DFT results

formula  symmetry  functional  specific surface energy [J/m2]
CaLaSiO3N (100) surface  Pnma  r²SCAN  1.15